Calculated properties

OH-terminated amorphous InGaZnO4 (6.9 OH nm⁻²), surface Zn atom (bonded to 4 O; 2.6 Å below the adsorbate-free surface's top heavy atom) beside the adsorbed product of the step O-BCl2* + H2O → O-BCl(OH)* + HCl (earlier: BCl3 binds at O-H and loses Cl as HCl), areal coverage of 0.86 per square nanometer by r2SCAN+rVV10 (remark: one small patch, and a learned potential made the glass; the surface is metastable, as it has a lower form; the product may have lower forms) → shortest Zn–O bond 1.90 Å, maximum Zn–O bond length 2.02 Å